DFT results

Q: What does r2SCAN+rVV10 give for monoclinic K2Tl3InI6 [C2/m]?
A: The formation energy relative to the convex hull is 24 meV/atom, the cohesive energy (E_coh) is 2.68 eV/atom, the density is 5.14 g/cm3 and the formation energy E_f calculated with spin–orbit coupling (SOC) is -0.939 eV/atom.

Q: What does r2SCAN+U+rVV10 give for trigonal ordered Rb1.5Na0.5CoCl4 [P-3m1]?
A: The formation energy relative to the convex hull is 29 meV/atom and the density is 2.82 g/cm3.